At the optB88-vdW//r²SCAN+rVV10 level, the reaction O-H* + Hf(NO3)4 → O-Hf(NO3)3* + HNO3 at a full inhibitor layer of butanethiol (bound by BuSH + OH* → C4H9S* + H2O; 3.3 per nm²), less one molecule per cell, on a-HfO₂ slab with 6.7 surface OH per nm² (supercell area of 1.19 nm²) (remark: not checked against measurements; one patch of a glass that a learned potential made) shows a ΔE_rxn (separated reactants → separated products) of -0.71 eV.